Q: What does r²SCAN give for Mg₂NbIn (P4/mmm)?
A: The resistivity from phonons at 300 K (in the basal plane) is 12.25 μΩ cm, the resistivity from phonons at 300 K (along c) is 13.89 μΩ cm, the electron-phonon coupling constant λ is 0.126 and the electrons' mean free path at 300 K is 18.17 nm.

Q: What does evGW0@PBEsol give for LiNCO (Cmcm)?
A: The calculated smallest direct gap is 8.284 eV.

Task: estimate the PET-OMat-S (machine-learned potential) result for KNaBa2Br6 (R3) (+0.75% biaxial strain in the (0001) plane).
Answer: energy relative to the unstrained cell 0.316 meV/atom and mean in-plane stress, positive in tension 0.158 GPa

Task: estimate the r2SCAN+D3(BJ) result for Bi4SSeTe4 (Pm).
Answer: lowest optical phonon at the zone centre (negative if imaginary) 34.64 cm⁻¹